| Formula | Space group | System | Theory | Remark | Result | observed |
|---|---|---|---|---|---|---|
| AgMnNbO4 | P4122 | - | r²SCAN | - | largest spin moment on one atom 4.480 μB | - |
| WGeSi2O8 | P3m1 | - | LDA | - | computed smallest direct gap 2.508 eV | - |
| YAgTe2 | P-421m | -1% uniaxial strain parallel to [110] | PBEsol | - | volume 28.0 Å³ per atom | - |
| ZnCdC2O6 | R-3 | - | WC | doubtful: it includes the strain energy of another functional's geometry | formation energy -1.39 eV per atom | - |
| Mn3SnN | R-3m | under biaxial strain of +1.6% in the (0001) plane | LDA | - | magnetic moment 0.00 μB per atom | unstrained Mn3SnN (perovskite, Pm-3m): saturation moment per atom = 0.396 μB (ferromagnetic, per Mn atom) |
| Nb3IrSi4 | Pm | - | LDA | - | volume 14.6 Å³ per atom | - |
| Cd5S3Se2 | R3m | under biaxial strain of -1.5% in the (11-20) plane | PET-MAD-S 1.6 (machine-learned potential) | - | energy relative to the unstrained cell 2.708 meV/atom; mean in-plane stress, positive in tension -1.055 GPa | - |
| CeZr3O8 | Amm2 | - | rev-vdW-DF2 | - | volume 11.8 Å³ per atom | - |
| CdHgZnTe3 | Imm2 | - | PET-OMat-S (machine-learned potential) | - | lowest optical phonon at the zone centre (negative if imaginary) 26.51 cm⁻¹ | - |
| SiO2 | Cc | -1.2% uniaxial strain parallel to [010] | rev-vdW-DF2 | doubtful | hole mass (harmonic mean over directions) 2.604 m_e | - |
| GaSe | - | freestanding sheet | PBE | - | mean distance to the nearest neighbour 2.489 Å; height between the outermost atoms 4.837 Å; lattice constant a 3.820 Å; mean distance from the Se site to its 3 nearest neighbours 2.501 Å | - |
| TaMoW2 | Pmmm | - | optB88-vdW | - | volume 16.5 Å³ per atom | - |
| BiTaC2 | R3m | - | r2SCAN+rVV10 | - | electron effective mass 0.53 electron masses | - |
| Gd2AuAs4 | P-4m2 | - | PBEsol | - | formation energy -0.87 eV per atom | - |
| InY2AlN4 | P-4m2 | +1% [100] uniaxial strain, lateral dimensions fixed | PBEsol | doubtful: the gap is so narrow that the bands may be crossed or inverted | computed band gap 0.10 eV | - |
| Ge5Si | P3m1 | under biaxial strain of +2.25% in the (11-20) plane | Tersoff (force field) | - | volume 22.9 Å³ per atom | - |